Calculations on a C atom (in C5HF6O2; bonded to H and 2 C) of reacted hexafluoroacetylacetone (enol) (split into C5HF6O2 (on Hf) and H (on O)) on F-terminated monoclinic HfO₂(001) (7.6 bridging F/nm²) (at a coverage of 0.95/nm²) with HSE06 ΔSCF on r2SCAN+rVV10 geometries (remark: its lab check passed, but had no case like this; one of several forms of this termination; the surface is metastable, as it has a lower form; other products may be lower) yield a C 1s binding energy (referenced to the vacuum level of the adsorbate-free surface, calibrated to one measured line) of 290.73 eV.
With r2SCAN ΔSCF on r2SCAN+rVV10 geometries, we obtain for a C atom (in CH4Si; bonded to 3 H and Si) of the adsorbed product of the step O-H* + O-SiH2Me* → (O)2SiHMe* + H2 (earlier: SiH3Me binds at O-H and loses H as H2) on amorphous SiO₂ surface with OH at an areal density of 4.1 nm⁻² (at a coverage of 0.69/nm²) (remark: its lab check passed, but had no case like this; one small patch, and a learned potential made the glass; the surface is metastable, as it has a lower form; the product may have lower forms) a C 1s binding energy (referenced to the vacuum level of the adsorbate-free surface, calibrated to one measured line) of 290.33 eV.